First-principles data

| crystal | space group | case | theory | remark | result |
|---|---|---|---|---|---|
| InGa5N5As | Cm | neutral N vacancy (site 4 of 5), 36-atom cell | HSE06 | - | electronic density of states near the Fermi level (within about 0.4 eV) 0.100 states/eV per atom |
| W<sub>3</sub>O<sub>8</sub> | P2/c | Ta substituting for W (Ta<sub>W</sub>) (site 1 of 2), 16.7% Ta doping | r²SCAN | - | unit-cell edge length a 4.989 Å; cell parameter along the b axis 5.788 Å; c-axis length 10.46 Å; average distance from the dopant site to its 6 nearest neighbors 2.000 Å; relative change in volume per atom 0.479 % |
| Ga<sub>6</sub>AlAs<sub>4</sub>Sb<sub>3</sub> | Cm | Bi substituting for Sb (Bi<sub>Sb</sub>) (site 3 of 3), 1 out of 9 | HSE12s+SOC | - | calculated HOMO-LUMO gap 0.111 eV |
| Y4AgAl3 | P4/mmm | (110) surface, 10.0 Å film | HSE06 | - | work function 3.31 eV |
| Mg9Si5 | P63/m | - | HSE06 | doubtful: it includes the strain energy of another functional's geometry | formation energy from the elements -0.13 eV/atom |
| SrIrZn<sub>2</sub> | R3m | La substituting for Sr (La<sub>Sr</sub>), 1 out of 8 | PBEsol | - | substitution energy -0.60 eV |
| Rh<sub>7</sub>Ni<sub>2</sub> | P-31m | - | PBEsol | - | magnetization M 0.08 μB per atom |
| InAl<sub>5</sub>P<sub>2</sub>Sb<sub>4</sub> | P1 | neutral interstitial O atom (O<sub>i</sub>), periodic cell with 36 atoms | r²SCAN | - | displacement d<sub>max</sub> of the most displaced host atom 0.410 Å |
| (001)-oriented LaSn surface | Cmcm | 6.6 Å thick layer | r2SCAN+SOC | - | work function 3.03 eV |
| Mg<sub>2</sub>IrZn<sub>2</sub> | C2/c | - | r2SCAN-L | - | electronic density of states near the Fermi level (within about 0.2 eV) 0.376 states/eV per atom |
| GeSeS | Pc | - | B3PW91 | - | calculated VBM–CBM gap 2.88 eV |
| B<sub>6</sub>PAs<sub>3</sub>Sb<sub>2</sub> | P3m1 | neutral vacancy on the As sublattice (V<sub>As</sub>) (site 3 of 3), 48-atom simulation cell, with respect to the elemental phases | r²SCAN | - | defect formation enthalpy ΔH<sub>f</sub> 5.38 eV |
| MgLa<sub>2</sub>Zn<sub>3</sub>Al<sub>4</sub> | P-4m2 | neutral vacancy on the Zn sublattice (V<sub>Zn</sub>) (4-fold site), 30-atom simulation cell, with respect to the elemental phases | r²SCAN | - | defect formation enthalpy ΔH<sub>f</sub> 2.32 eV |
| Ga<sub>3</sub>Al<sub>4</sub>N<sub>7</sub> | Cm | Ge substituting for Ga (Ge<sub>Ga</sub>) (site 1 of 3), 1 out of 6 | r²SCAN | - | substitution energy 2.84 eV |
| Ba2Mg2ScBi4 | C2/m | (001) surface, 7.2 Å film | HSE06 | - | calculated VBM–CBM gap 0.00 eV |
| La<sub>5</sub>ZnPb<sub>3</sub> | P6<sub>3</sub>/mcm | neutral La antisite on the Zn site (La<sub>Zn</sub>), periodic cell with 36 atoms | PBEsol | - | electronic density of states near the Fermi level (within about 0.4 eV) 1.142 states/eV per atom |